| crystal | case | method | remark | result |
|---|---|---|---|---|
| SiH2F* ⟶ SiH2* + F* at the Si-terminated (011) facet of RhSi (MnP structure type, lattice constants b < a < c) | - | RPBE//rev-vdW-DF2 | not checked against measurements | surface reaction energy ΔE, each adsorbate in its own cell -0.22 eV |
| bare Pt(111) | MoO2Cl2 adsorbed on a full inhibitor layer of 3-hexyne (bound by hexyne → C6H9* + ½ H2; 3.0 per nm²), 1.67 nm² cell | r2SCAN+rVV10 | not checked against measurements | non-dissociative adsorption energy (negative if bound) -0.73 eV |
| 2×1 reconstruction of the Si0.5Ge0.5 (100) surface terminated with one hydrogen per dimerized atom | HfCl4 adsorbed, 1.22 nm² slab cell, gas phase at 10 Pa | transition-state theory on rev-vdW-DF2//r2SCAN+rVV10 | not checked against measurements; one random arrangement of the alloy | log10 of the equilibrium site occupancy (fraction of sites) by the intact molecule at 250 °C, neglecting reactions -8.9 |
| CaHfO3 perovskite | single-domain (110) film, +2% biaxial epitaxial strain, Pnma, apc ≤ bpc, at 0 K and constant strain | PBEsol | not checked against measurements | avg. static dielectric constant κ 37.5; static dielectric constant εs normal to the film plane 26.5; static dielectric constant along a 26.0; static relative permittivity along the b axis 26.0; static dielectric constant along c 60.6 |